Calculated properties

According to DFT-r2SCAN, RbAgO (I4/mmm) has a G-modulus of 11.6 GPa, a Young's modulus E of 30.8 GPa, a lateral contraction ratio ν of 0.32, a density of 4.76 g/cm3, a modulus of hydrostatic compression of 29.1 GPa and a universal anisotropy index A^U of 0.98.

According to DFT-r2SCAN, Pb₆B₁₀O₂₁ (P1̄, no. 2) has a G-modulus of 27.3 GPa, a Young's modulus E of 67.7 GPa, a lateral contraction ratio ν of 0.24, a density of 6.09 g/cm3, a modulus of hydrostatic compression of 33.9 GPa and a universal anisotropy index A^U of 2.7.

At the DFT-r2SCAN level, LaYGe₂ (Amm2, no. 38) shows a G-modulus of 46.6 GPa, a Young's modulus E of 116 GPa, a lateral contraction ratio ν of 0.24, a density of 6.19 g/cm3, a modulus of hydrostatic compression of 74.4 GPa and a universal anisotropy index A^U of 0.63.

According to DFT-r2SCAN, Ta₅FeRu₆ (Immm, no. 71) has a G-modulus of 97.9 GPa, a Young's modulus E of 261 GPa, a lateral contraction ratio ν of 0.33, a density of 14.1 g/cm3, a modulus of hydrostatic compression of 259 GPa and a universal anisotropy index A^U of 0.17.

At the DFT-r2SCAN level, ZrTiNi₂Ge₄ (P4mm, no. 99) shows a G-modulus of 79.6 GPa, a Young's modulus E of 199 GPa, a lateral contraction ratio ν of 0.25, a density of 7.40 g/cm3, a modulus of hydrostatic compression of 131 GPa and a universal anisotropy index A^U of 0.34.

According to DFT-r2SCAN, CaMg2(SO4)3 (P63/m) has a G-modulus of 38.3 GPa, a Young's modulus E of 86.5 GPa, a lateral contraction ratio ν of 0.13, a density of 2.83 g/cm3, a modulus of hydrostatic compression of 31.4 GPa and a universal anisotropy index A^U of 1.0.

According to DFT-r2SCAN, Ni₃Rh₄Ir₂ (C2/m, no. 12) has a G-modulus of 132 GPa, a Young's modulus E of 340 GPa, a lateral contraction ratio ν of 0.28, a density of 13.9 g/cm3, a modulus of hydrostatic compression of 261 GPa and a universal anisotropy index A^U of 0.46.

At the DFT-r2SCAN level, LaNiRhGe₂ (P4/nmm, no. 129) shows a G-modulus of 70.2 GPa, a Young's modulus E of 179 GPa, a lateral contraction ratio ν of 0.27, a density of 8.38 g/cm3, a modulus of hydrostatic compression of 131 GPa and a universal anisotropy index A^U of 0.16.